Task: estimate the PBEsol (partly with r2SCAN force constants) + T-matrix and Boltzmann transport result for Te on C's site in 3C-SiC in F-43m (charge +2, no free-carrier scattering, 1e20 defects/cm³) (remark: the same calculation in r2SCAN missed its lab check on dopants that give free carriers).
Answer: mean phonon-defect scattering rate at 2 THz (mass perturbation only) 1.8 ns⁻¹, mean phonon-defect scattering rate at 3 THz (mass perturbation only) 17 ns⁻¹, mean phonon-defect scattering rate at 4 THz (mass perturbation only) 170 ns⁻¹, mean phonon-defect scattering rate at 6 THz (mass perturbation only) 190 ns⁻¹, mean phonon-defect scattering rate at 8 THz (mass perturbation only) 73 ns⁻¹ and mean phonon-defect scattering rate at 12 THz (mass perturbation only) 88 ns⁻¹